First-principles data

Compound & System & Method & Remark & Dopant solution energy (source: hexagonal La2O3, sink: monoclinic HfO2) [eV per La] & Doping-induced change in the vacuum level difference (dopant-side surface minus opposite surface) [eV] \\
\hline
free-standing HfO2 slab (parent phase: polar orthorhombic Pca21, orientation: (100), cation layers: 6) & polar axis c, 1×2 cell, bare, doped with 2 La for Hf and 1 O vacancy per 51 Å² cell, dopants in the second cation layer & LDA on r²SCAN+rVV10 geometries & not checked against measurements; includes a move of the O vacancy to the surface & 0.262 & -0.09 \\